Simulation summary

Crystal & Space group & Case & Theory & Remark & Lowest optical phonon at the zone centre (negative if imaginary) [cm⁻¹] \\
\hline
Ga2TeS & P-6m2 & +1.5% biaxial strain in the (0001) plane & MACE-MPA-0+D3(BJ) (machine-learned potential) & - & 23.70 \\
monoclinic Mo2Ta2CN3 & C2/m, No. 12 & - & MACE-MPA-0 (machine-learned potential) & doubtful: it relaxed to a cell whose proportions differ from the given one's by over 8% & 103.9 \\